Computed values

Compound, Space group, Theory, Efficiency of a flat lens's zone at 532 nm [%]
orthorhombic bismuth tungstate, Aea2, "Meep, on r²SCAN with the gap of HSE06", 51.2
monoclinic bismuth tetratitanate, C2/m, "Meep, on r²SCAN with the gap of HSE06", 56.6
hexagonal BaSb2O7B2, P63/m, "Meep, on r²SCAN+rVV10 with the gap of HSE06", 38.2
tetragonal TiHf3Ba4O12, P4/mmm, "Meep, on r²SCAN with the gap of HSE06", 33.6
trigonal cesium tellurite, P321, "Meep, on r²SCAN+rVV10 with the gap of HSE06", 16.1
tetragonal calcium stannate, I4/mcm, "Meep, on r²SCAN with the gap of HSE06", 22.5
Na2Ti3O7-type lithium trititanate, -, "Meep, on r²SCAN with the gap of HSE06", 34.7